Task: estimate the DFT (PBE) result for K2CoP2 (Cmcm).
Answer: volume 24.9 Å³/atom

Task: estimate the DFT (PBEsol) result for AgAu4Pd (P-6m2).
Answer: volume 17.0 Å³/atom

Task: estimate the DFT-LDA result for AgCl6K2Lu (Fm-3m).
Answer: volume 26.4 Å³/atom

Task: estimate the PET-OMAD-S (machine-learned potential) result for Ag2In2Sn (Cm).
Answer: volume 21.6 Å³/atom